When N at an interstitial site (Nᵢ) in cubic Co (cobalt metal) (Fm3̄m) (ferromagnetic state, in equilibrium with 1 bar NH₃ and 1 bar H₂, in the absence of compound formation) is calculated with PBEsol on rescaled RPBE geometries (remark: the same calculation in RPBE missed its lab check on heats of solution), the log10 of the equilibrium concentration of dissolved N in atoms per host atom at 100 °C is -7.1 and the log10 of the equilibrium concentration of dissolved N in atoms per host atom at 400 °C is -3.4.
When N trapped at a vacancy in Ru (P63/mmc) (vacancies in equilibrium, under 1 bar of N2, if no compound forms) is calculated with RPBE on rescaled r2SCAN geometries (remark: not checked against measurements), the log10 of the equilibrium concentration of dissolved N in atoms per host atom at 100 °C is -52.3, the log10 of the equilibrium concentration of dissolved N in atoms per host atom at 400 °C is -30.8 and the log10 of the equilibrium concentration of dissolved N in atoms per host atom at 800 °C is -20.8.
We ran PBEsol on rescaled r2SCAN geometries on the bound vacancy–nitrogen pair in cubic W (wolfram) (Im3̄m) (vacancies in thermal equilibrium, N₂ partial pressure of 1 bar, neglecting compound formation) (remark: not checked against measurements) and found that its log10 of the equilibrium concentration of dissolved N in atoms per host atom at 100 °C is -30.8, its log10 of the equilibrium concentration of dissolved N in atoms per host atom at 400 °C is -18.7 and its log10 of the equilibrium concentration of dissolved N in atoms per host atom at 800 °C is -13.1.
We ran RPBE on rescaled r2SCAN geometries on the bound vacancy–nitrogen pair in cubic Rh (elemental rhodium) (Fm3̄m) (vacancies in thermal equilibrium, N₂ partial pressure of 1 bar, neglecting compound formation) (remark: not checked against measurements) and found that its log10 of the equilibrium concentration of dissolved N in atoms per host atom at 100 °C is -42.0, its log10 of the equilibrium concentration of dissolved N in atoms per host atom at 400 °C is -24.9 and its log10 of the equilibrium concentration of dissolved N in atoms per host atom at 800 °C is -16.9.
When N at an interstitial site (Nᵢ) in orthorhombic TiSi (titanium monosilicide) (Pnma) (in equilibrium with N₂ at 1 bar, compound phases excluded) is calculated with PBEsol on rescaled r2SCAN geometries (remark: not checked against measurements), the log10 of the equilibrium concentration of dissolved N in atoms per host atom at 100 °C is -7.1, the log10 of the equilibrium concentration of dissolved N in atoms per host atom at 400 °C is -5.9 and the log10 of the equilibrium concentration of dissolved N in atoms per host atom at 800 °C is -5.2.
We ran PBEsol on rescaled r2SCAN geometries on N at an interstitial site (Nᵢ) in orthorhombic TiSi₂ (titanium disilicide) (Fddd) (P_NH₃ = P_H₂ = 1 bar, solid solution only, compounds not considered) (remark: not checked against measurements) and found that its log10 of the equilibrium concentration of dissolved N in atoms per host atom at 100 °C is -18.0, its log10 of the equilibrium concentration of dissolved N in atoms per host atom at 400 °C is -9.5 and its log10 of the equilibrium concentration of dissolved N in atoms per host atom at 800 °C is -5.4.
When interstitial N in CuAl2 (I4/mcm) (under 1 bar of N2, if no compound forms) is calculated with r2SCAN meta-GGA (remark: not checked against measurements; beyond the dilute limit, so only a formal value), the log10 of the equilibrium concentration of dissolved N in atoms per host atom at 100 °C is 14.7, the log10 of the equilibrium concentration of dissolved N in atoms per host atom at 400 °C is 5.9 and the log10 of the equilibrium concentration of dissolved N in atoms per host atom at 800 °C is 1.9.
When N at an interstitial site (Nᵢ) in cubic Cu (copper) (Fm3̄m) (in equilibrium with N₂ at 1 bar, compound phases excluded) is calculated with PBEsol on rescaled r2SCAN geometries (remark: the same calculation in r2SCAN missed its lab check on heats of solution), the log10 of the equilibrium concentration of dissolved N in atoms per host atom at 100 °C is -29.9, the log10 of the equilibrium concentration of dissolved N in atoms per host atom at 400 °C is -18.6 and the log10 of the equilibrium concentration of dissolved N in atoms per host atom at 800 °C is -13.2.